Computed values

Compound; Theory; Remark; Result
P2* → 2 P* on Ir(211); harmonic transition-state theory on r2SCAN+rVV10//rev-vdW-DF2; "the same calculation in rev-vdW-DF2 missed its lab check on barriers; a pose with a barely broken bond is lower"; "log10 of the forward rate coefficient in s⁻¹ at 200 °C 11.9; log10 of the forward rate coefficient in s⁻¹ at 300 °C 12.1; log10 of the forward rate coefficient in s⁻¹ at 400 °C 12.1"
SiHBr2 on the Si-terminated (10-12) surface of NbSi2; rev-vdW-DF2; "this method missed its lab check; some starts fell apart, so it may be short-lived"; formation energy taking HBr(g), SiH4(g) and H2(g) as reference states -2.53 eV